{"formula": "Ti6PtTe2", "sg": "P-62m", "xc": "DFT-r2SCAN", "DOS within ~0.2 eV of EF [states/eV per atom]": 0.633}
{"formula": "PtIrTiMg", "sg": "I-4m2", "case": "(100) facet, 6.2 Å film", "xc": "DFT-HSE06", "DOS within ~0.2 eV of EF [states/eV per atom]": 0.522}
{"formula": "AlB2-type MgB2", "sg": "P6/mmm", "case": "Nb dopant on a Mg site (Nb_Mg), 1 in 8", "xc": "AM05", "remark": "doubtful: it includes the strain energy of another functional's geometry", "energy of substitution [eV]": -1.81}
{"formula": "Zn4CuAu2", "sg": "R-3m", "xc": "BLYP", "DOS within ~0.2 eV of EF [states/eV per atom]": 0.276}
{"formula": "TiSbSe4", "case": "neutral vacant Se site (Va_Se) (next to 2 Sb and 1 Ti) in a sheet, 36-atom cell, from the pure elements", "xc": "PET-MAD-S 1.6 (machine-learned potential)", "defect formation enthalpy ΔHf [eV]": 0.59}
{"formula": "Ga3Y", "sg": "R-3m", "xc": "BEEF-vdW", "DOS within ~0.4 eV of EF [states/eV per atom]": 0.322}
{"formula": "K2NiO2", "sg": "I4/mmm", "case": "(110) surface, 11.1 Å film", "xc": "DFT-HSE06", "largest atomic spin magnetic moment [Bohr magnetons]": 1.475}
{"formula": "Cd2Zn3S2Se3", "sg": "Cm", "case": "neutral Zn vacancy (next to 3 S and 1 Se), 30-atom cell, from the pure elements", "xc": "r2SCAN+D3(BJ)-ATM", "defect formation enthalpy ΔHf [eV]": 4.11}
{"formula": "double perovskite ReLa2LiO6", "case": "neutral Li antisite on the La site (Li_La), 40-atom cell", "xc": "DFT-r2SCAN", "average outward relaxation of the first-neighbor shell around the defect [Å]": 0.057, "maximum host-atom displacement [Å]": 0.224}
{"formula": "Ga5InSr5", "sg": "P-6m2", "case": "neutral He at an interstitial site (He_i), 33-atom cell, from the pure elements", "xc": "DFT-r2SCAN", "remark": "doubtful: it includes the strain energy of another functional's geometry", "defect formation enthalpy ΔHf [eV]": 1.35}
{"formula": "CuCo3", "sg": "P4/mmm", "case": "(110) facet, 8.7 Å film", "xc": "DFT (LDA)", "magnetic moment [μB/atom]": 1.21}
{"formula": "Ir2La5Sb", "sg": "Fmmm", "case": "neutral vacant La site (Va_La) (3-fold site), 32-atom cell, from the pure elements", "xc": "DFT-r2SCAN", "defect formation enthalpy ΔHf [eV]": 1.68}